When the band of the antisymmetric C-H stretch of CH3 bonded to Si (4 modes per cell) at the reacting site after the step O-H* + SiMe3(NC4H8) → O-SiMe2(NC4H8)* + CH4 on a-SiO2 with 4.1 surface OH sites per nm² (1.5 nm² cell) is calculated with rev-vdW-DF2 (remark: not checked against measurements; one small patch, and a learned potential made the glass; the product may have lower forms), the IIR per cell (E ⊥ surface) is 11 km/mol.

When Au on Si's site next to N on Si's site in diamond cubic Si (Fd-3m) (net spin 1 μB at charge +1 and 2 μB at charge 0) is calculated with HSE06 hybrid DFT (remark: the spin is unsure), the (0/+1) defect level above the top of the valence band is 0.20 eV and the (0/+1) defect level below the bottom of the conduction band is 0.94 eV.

We ran r2SCAN+rVV10 + harmonic transition-state theory on rescaled rev-vdW-DF2 geometries and vibrations on inward hopping of O atoms at the stepped (211) facet of Ir (the most weakly bound atom of an adsorbed layer of 15.1 O atoms/nm² (11 per cell), with the others left on the surface, from its most stable site on the surface to that up to 2.15 Å deep) (remark: not checked against measurements) and found that its common logarithm of the first-order rate constant (s⁻¹) at 200 °C is -12.0, its common logarithm of the first-order rate constant (s⁻¹) at 300 °C is -7.7 and its common logarithm of the first-order rate constant (s⁻¹) at 400 °C is -4.6.

When TiO2 (P42/mnm) (rutile-type structure, in tension along [001], other stresses relaxed) is calculated with r2SCAN meta-GGA, the tensile modulus at low strain is 406 GPa.

We ran r2SCAN+rVV10 on the ligand transfer F* + AlCl(CH3)2 → Cl* + AlF(CH3)2, which hands Cl to a top La atom (originally bonded to 9 F; already with 1 Cl in place of as many F) on LaF3(0001) (1.33 nm² cell) (remark: this method missed its lab check on barriers; a higher saddle may lie on the way; a lower path may exist; a more strongly bound state lies off this path; other bonds change too; the ligand ends on another atom; the products lie above the transition state; the saddle covers only part of the step; the saddle may be that of another motion) and found that its largest cumulative energy rise from any state to a later one on the reaction and desorption pathway is 1.50 eV.

When an I atom (in I3Sn; bonded to Sn, and to Zn of the surface; one of 2 alike) of the adsorbed product of the step O-H* + SnI4 → O-SnI3* + HI on hydroxyl-terminated wurtzite ZnO(0001) with bridging OH at a surface density of 5.6 nm⁻² (coverage 0.92 per nm²) is calculated with HSE06 ΔSCF on r2SCAN+rVV10 geometries (remark: its lab check passed, but had no case like this; the slab has an unscreened polarization field; the slab's own field lowers the top's lines by roughly 0.2 eV against the substrate's; the product may have lower forms), the binding energy Eb of the iodine 3d5/2 level with respect to the vacuum level of the surface without adsorbates (calibrated to one measured line) is 623.00 eV.

When the band of the symmetric N-C stretch of CH3 bonded to N (one mode per cell) at the reacting site after the step N-Hf(NH2)(NMe2)2* + NH3 → N-Hf(NH2)2(NMe2)* + HNMe2 (earlier: Hf(NMe2)4 binds at N-H and loses NMe2 as HNMe2, then NH3 replaces the grafted group's NMe2 with NH2, releasing HNMe2) on β-Si3N4(0001) with 6.0 NH2 and 6.0 NH per nm² (1.5 nm² cell) is calculated with DFT (PBEsol) (remark: not checked against measurements; another conformer than in r2SCAN+rVV10; the product may have lower forms; rough, from few k-points), the infrared band strength per cell, summed over the two in-plane axes is 460 km/mol.

When isolated Nb atom on free-standing monolayer 1H-MoS2 with one ring bounded by three vacant S columns (where it lands, in a periodic sheet of 75 atoms) is calculated with HSE06+rVV10 on r2SCAN+rVV10 geometries, the HOMO level, with the atom-side vacuum level as zero is -5.81 eV and the lowest unoccupied level relative to vacuum on the atom side is -4.89 eV.

We ran r2SCAN on r2SCAN+rVV10 geometries on a Si atom (bonded to N and 3 C) of intact adsorbed SiMe3(NMe2) on clean Cu2O(111) surface (coverage 0.81 per nm²) (remark: another termination may be more stable; the surface is metastable, as it has a lower form) and found that its ground-state Bader charge of Si is 2.83 e, its final-state partial charge on Si from Bader analysis, including the charge of the core hole is 2.04 e and its adsorbate's uptake of Bader electrons in response to core ionisation (overstates the charge transfer) is 0.16.

When the 99 O atoms in amorphous In-Ga-Zn oxide (In:Ga:Zn = 1:2:1) (defect-free, quenched sample 8) is calculated with r2SCAN meta-GGA (remark: not checked against measurements; a learned potential made the glass), the atom-to-atom spread (1σ) of the initial-state O 1s shift is 0.34 eV, the most negative deviation of the initial-state oxygen 1s binding energy from its mean is -0.75 eV and the initial-state EB,max − ⟨EB⟩ for the O 1s level of these atoms is 0.93 eV.

When Cr on Ti's site in tetragonal SrTiO3 (I4/mcm) (charge +1, spin 1/2, about C1 symmetry, nucleus: Ti with 6 O at 1.83 to 2.09 Å, 3.94 Å from the atom with the most spin) is calculated with r2SCAN on HSE06 geometries (remark: some of the distortion may be the host's own), the integrated spin magnetization in the atom's Voronoi volume is 0.002 electrons.

We ran DFT (PBEsol) on diffusion of the pair of substitutional B and a vacancy on Si sites along the (114)[1-10] symmetric tilt grain boundary in C11b MoSi2 (remark: not checked against measurements) and found that its segregation energy of the defect from the MoSi2 lattice interior (negative = trapped at the boundary) is -3.40 eV.

When an In atom (bonded to 6 O; 3.92 Å from the defect) at an O vacancy holding two H (charge 0; as two H on metals; the missing O was bonded to 2 In and 2 Zn; nearest metals In at 2.1 Å, Zn at 2.3 Å, In at 2.4 Å, Zn at 2.6 Å and Zn at 3.7 Å) in amorphous InGaZnO_x (In/Ga/Zn molar ratio 5/1/3) is calculated with LAK on r2SCAN geometries (remark: such values missed their lab check, which had only other elements; a learned potential made the glass), the QCC C_Q for In-115 is 111 MHz.

We ran HSE06 hybrid DFT on an iridium atom occupying an aluminum lattice site in normal spinel MgAl2O4 (remark: this charge state isn't settled) and found that its dNN(Ir–O) at q = -1 is 2.08 Å, its distance of the Ir atom from the lattice site, charge -1 is 0.00 Å, its dNN(Ir–O) at q = -2 is 2.08 Å and its distance of the Ir atom from the lattice site, charge -2 is 0.03 Å.

We ran r2SCAN+rVV10 on a Cl atom (bonded to 3 Mo of the surface; one of 2 alike) of reacted AlMeCl2 (split into CH3Al (on Mo) and 2 × Cl (on Mo)) on bare Mo(110) slab (coverage 0.89 per nm²) (remark: other products may be lower) and found that its distance from Cl to the nearest surface Mo atom is 2.50 Å, its longest Cl–Mo bond length to the surface is 2.57 Å and its height z (z = 0 at the top heavy atom of the adsorbate-free surface) is 1.9 Å.

We ran PBEsol ΔSCF on r2SCAN+rVV10 geometries on a Cr atom (bonded to 6 C, and to 3 Ru of the surface) of intact adsorbed Cr(CO)6 on bare Ru(0001) slab (coverage 0.99 per nm²) (remark: not checked against measurements; at best metastable, as a reacted form is lower; less sure for a transition metal in a compound) and found that its EB(Cr 2p3/2) + Φ(adsorbate-free surface) − EB(Cr 2p3/2 of Cr bonded to 6 C in gas-phase Cr(CO)6) is -2.19 eV.

When dissociative ionization of gaseous SeH(NiPr2) into Se(NiPr2) + H⁺ + 2 e⁻ by electron impact is calculated with CCSD(T)//ωB97X-D3(BJ) (remark: not checked against measurements), the thermodynamic threshold energy at 0 K is 16.21 eV.

We ran DD-PBE0 on HSE06 geometries on a silicon–silicon defect pair (Si_Zr–Si_Zr) in monoclinic ZrO2 (charge +1, spin 1/2, about C1 symmetry, nucleus: Zr with 7 O at 2.04 to 2.37 Å, 2.16 Å from the atom with the most spin) (remark: the isotropic part lacks core polarization) and found that its axial hyperfine parameter b of ⁹¹Zr (defined by A∥ = a + 2b) is -0.39 MHz.

We ran DFT (PBEsol) on a single NbOCl2 sheet adopting the NbOI2 crystal structure (at +4% strain along the halogen-bridged axis with the other axis held, relaxed from a polar start) (remark: the same calculation in r2SCAN+rVV10 missed its lab check) and found that its polar displacement of the metals along the metal-oxygen chain axis is 0.112 Å.

We ran r2SCAN ΔSCF on r2SCAN+rVV10 geometries on a C atom (bonded to 3 H and N; one of 8 alike) of intact adsorbed Sn(NMe2)4 on clean TiN(100) surface (coverage 0.86 per nm²) (remark: not checked against measurements; at best metastable, as a reacted form is lower; the hole is probably overscreened in this small cell) and found that its C 1s BE shift vs. C bonded to 3 H and N in Sn(NMe2)4(g) (WF of adsorbate-free surface added) is -1.52 eV and its final-state (screening) part of the C 1s shift (relative to C bonded to 3 H and N in gaseous Sn(NMe2)4, after adding the adsorbate-free surface's work function) is -2.18 eV.

When the breaking of the Si-C bond by H2O attack on SiF3-CH3 (a molecular model of low-k organosilicate) in aqueous media (1 further explicit water, in pure water, associative path) is calculated with B3LYP-D4/C-PCM (remark: this method missed its lab check), the free energy rise between the two structures that determine the ωB97M-V barrier (25 °C) is 172.1 kJ/mol.

When interstitial H in Mg3CdTe4 (P-43m) (an ordered alloy) is calculated with DD-RSH-CAM (remark: a lower state may be missing; this method missed its lab check), the most positive stable charge is 1 e and the q_min (lowest stable charge state) is -1 e.

When an H atom (neighbours Zn at 1.74 Å (which has 4 O), In at 1.95 Å (3 O); nearest O at 2.47 and 2.54 Å) at an O vacancy with one H 3.3 Å away (charge -1; as H on metal; the missing O was bonded to 3 In and 1 Zn; the metals nearest to the vacant site are In at 1.8 Å, In at 1.9 Å, In at 2.0 Å, In at 3.4 Å and In at 3.5 Å) in a-In-Zn-O (cation ratio In:Zn = 2:1) is calculated with HSE06 on r2SCAN geometries (remark: such values missed their lab check, which had only other elements; a learned potential made the glass; metals trap two of the electrons, and in HSE06 such forms are almost never as stable as charge +1), the C_Q(²H) is 0.039 MHz and the η (EFG) is 0.87.

We ran ωB97X-D3(BJ) on the RhF6 + In(CH3)3 → Rh(CH3)F5 + In(CH3)2F TS (ligand exchange, gas phase) (quartet path, step 2 of 2) and found that its imaginary frequency magnitude is 146 cm-1, its fluorine–indium interatomic distance for the additional bond joining the reactants is 2.11 Å, its F-In MBO (additional reactant–reactant bond) is 0.37, its Hirshfeld charge of the first reactant fragment is -0.80 e and its α minus β electron population on the first reactant's atoms is 1.16.

We ran LAK with a full core hole on r2SCAN geometries on the mean spectrum of 8 random O atoms in amorphous InGaZnO_x (In/Ga/Zn molar ratio 5/1/6) (defect-free, quenched sample 6, 1 eV broadening, energy scale calibrated to ZnO's measured peak) (remark: such values missed their lab check; a learned potential made the glass) and found that its X-ray absorption onset E_onset at the O K edge (0.25 Mb criterion) is 531.71 eV, its center of gravity of the O K-edge absorption from 528 to 548 eV is 538.36 eV and its energy of the absorption maximum in the single-peaked O K-edge spectrum is 534.0 eV.

We ran r2SCAN on HSE06 geometries on a carbon–lanthanum defect pair (C_O–La_Hf) in ferroelectric orthorhombic HfO2 (charge 0, spin 1/2, on the O site with 4 Hf at a mean 2.18 Å, about C1 symmetry, nucleus: Hf with 7 O at 1.99 to 2.61 Å and 1 C at 2.14 Å, 2.14 Å from the atom with the most spin) (remark: the electron may be partly the host's own; the isotropic part lacks core polarization) and found that its ¹⁷⁷Hf isotropic hyperfine parameter a_iso is -19.9 MHz and its axial part (A∥ − A_iso)/2 of the ¹⁷⁷Hf hyperfine tensor is 1.00 MHz.

When an intermediate in the oxidative addition reaction RuCl2(CO)2 + SiH2Cl2 → RuH(SiHCl2)Cl2(CO)2 in the gas phase (singlet, with both the old and the new bonds) is calculated with ωB97M-V//ωB97X-D3(BJ) (remark: not checked against measurements), the ΔH(298 K) relative to separated reactants is -86.3 kJ/mol.

We ran BEEF-vdW on rev-vdW-DF2 geometries on an ordered monolayer of the carboxylic acid C3H6O2 (R-COOH → RCOO* + ½ H2, R = ethyl) on bare NiAl(110) (4.33 molecules per nm², 1 per cell) (remark: not checked against measurements) and found that its SAM formation energy per molecule vs the unfunctionalized surface and gas-phase precursor (negative if exothermic) is -1.47 eV and its φ (uncoated substrate) is 4.93 eV.

When the attack of NH3(aq) that breaks the Si–N bond of Si(NH2)3-NH2 (a cluster representing silicon nitride) (3 further explicit waters, etchant at 1 mol/L, associative path) is calculated with r2SCAN-D4/SMD//B3LYP-D4 (remark: this method missed its lab check; the change with temperature is unreliable; ωB97M-V's Si-N barriers are far below those from measured etch rates), the log10(k_Eyring/s⁻¹) per bond at 80 °C with 1 mol/L etchant is 3.2.

We ran B3LYP-D4/C-PCM on the second intermediate in the aqueous cleavage of the B-O bond of B(OH)2-OSi(OH)3 (a cluster model of borosilicate glass) by HF (6 further explicit waters, etchant at 1 mol/L, associative path; at this point: adduct) and found that its B–O(leaving group) distance is 1.594 Å, its B–F distance to the incoming group is 1.419 Å and its new bond–leaving group bond angle is 103 °.

We ran HSE06 hybrid DFT on V_Si decorated with H near the a-SiO2/a-InGaZnO4 interface (1.8 Å into the amorphous SiO2 from interface 1) (remark: one site in one model; includes a wider rearrangement of the stack; this method missed its lab check) and found that its (+1/-1) charge transition level above the VBM of amorphous InGaZnO4 is 2.12 eV.

We ran rev-vdW-DF2 on a SnS2/CuGaP2Se6 heterostructure (monolayer on polar monolayer) (√3×√3 on 1×1 cells, rotated by 30°, the polar layer strained to fit, the polar layer's dipole away from SnS2, which lies on its side without the Cu) (remark: not checked against measurements) and found that its electrostatic potential difference (top vacuum minus bottom vacuum) is -0.498 V.